First-principles data

Formula & Symmetry & Functional & First-shell ⟨d⟩ at the In site [Å] \\
\hline
monoclinic As1 B4 In2 N5 & Cm, #8 & r2SCAN+rVV10 & 2.115 \\
In2FeAlO6 & C2/m & DFT (PBEsol) & 2.273 \\